| crystal | space group | system | functional | net spin within the atom's Voronoi cell [electrons] |
|---|---|---|---|---|
| monoclinic HfO2 | P21/c | F on O's site next to La on Hf's site, charge +1, spin 1/2, on the O site with 3 Hf at a mean 2.08 Å, about C1 symmetry, nucleus: Hf with 7 O at 2.02 to 2.46 Å, 2.04 Å from the atom with the most spin | DD-PBE0 on HSE06 geometries | -0.013 |
| C-type Y₂O₃ | - | Fe incorporated on the Y sublattice, charge +1, spin 2, on the Y site with 6 O at a mean 2.28 Å, about Ci symmetry, nucleus: Y with 6 O at 2.25 to 2.43 Å, 3.48 Å from the atom with the most spin, mean of 2 alike | DD-PBE0 on HSE06 geometries | 0.002 |